First-principles data

Q: What does GFN1-xTB (tight binding) give for GeSi<sub>2</sub> [I4<sub>1</sub>/amd, no. 141]?
A: The mean atomic volume is 23 Å^3/atom.

Q: What does PBEsol give for Au<sub>2</sub>In<sub>2</sub>SnSb [R3m, no. 160]?
A: The B<sub>0</sub> is 76 GPa.

Q: What does r2SCAN give for BaAuPb<sub>3</sub> [I4mm, no. 107]?
A: The ΔH<sub>f</sub> is -0.5 eV atom⁻¹.

Q: What does evGW0@PBEsol give for LiZn2AlO4 [I-42m]?
A: The calculated smallest valence-to-conduction band gap at the same k-point is 4.989 eV.

Q: What does PBEsol give for Ba2TiSnO6 [Fm-3m] (at 3 GPa)?
A: The lowest optical-branch frequency at the BZ center (negative for an imaginary mode) is 124.0 cm⁻¹, the direction-averaged lattice contribution to the thermal conductivity at 300 K is 8.149 W m-1 K-1 and the isotropic average of the lattice thermal conductivity tensor at 300 K in the absence of isotopic disorder is 8.237 W m-1 K-1.

Q: What does r²SCANh give for lithium niobite (LiNbO<sub>2</sub>) (+2.4% biaxial strain parallel to (11-20), zero out-of-plane strain)?
A: The calculated smallest valence-to-conduction band gap at the same k-point is 2.180 eV.

Task: estimate the rVV10 result for Hf<sub>2</sub>S<sub>3</sub>Se [Pm, no. 6] ((100) biaxial strain, ε = -0.75%).
Answer: calculated bandgap 0.7 eV

Q: What does r2SCAN give for CdZn<sub>2</sub>Se<sub>3</sub> [P3m1, no. 156] (at 4.5 GPa) (remark: without LO-TO splitting)?
A: The ω<sub>max</sub>(Γ) is 249 cm⁻¹.